Computed values

According to r²SCAN, the Ti4TaOs(11-2) surface [C2/m] has a work function of 4.4 eV. According to r²SCAN, the (131) surface of Zr3GeSi [Cmmm] has a work function of 3.7 eV. According to r²SCAN, the (10-10) surface of Y3GaN2 [P63/mmc] has a work function of 2.5 eV. At the r2SCAN+rVV10 level, the (012) surface of Sc5Pd4Si6 [Immm] shows a work function of 4.0 eV. At the r²SCAN level, the CaHf2P3(10-13) surface [P-3m1] shows a work function of 3.2 eV. According to r²SCAN, the Ti4NbCo5(215) surface [P4/mmm] has a work function of 3.7 eV. At the r²SCAN level, the Zr2Ge(103) surface [I4/mcm] shows a work function of 3.6 eV. At the r²SCAN level, the Rh8Ir(211) surface [I4/mmm] shows a work function of 4.7 eV. At the r²SCAN level, the ScAgAl2(211) surface [Pnma] shows a work function of 4.2 eV. According to r2SCAN+rVV10, the ScAsS(110) surface [P4/nmm] has a work function of 4.5 eV. At the r2SCAN+rVV10 level, the CdSn2As2(01-18) surface [R-3m] shows a work function of 4.3 eV. At the r²SCAN level, the (170) surface of Zr2CuGe4 [Cmcm] shows a work function of 4.3 eV. At the r2SCAN+rVV10 level, the (100) surface of rock-salt TiC [Fm-3m] shows a work function of 4.7 eV. Experiment gives it a work function of 3.8 eV ((100) face). At the r²SCAN level, the Co3Al2Si(110) surface [P4/mmm] shows a work function of 5.0 eV. According to r²SCAN, the cubic SrVO3(210) surface [Pm-3m] has a work function of 3.3 eV. According to r²SCAN, the A15 trichromium silicide(111) surface has a work function of 4.2 eV. When Cr3Si (phase not stated) is measured, the work function is 3.23 eV (1400 K, thermionic emission).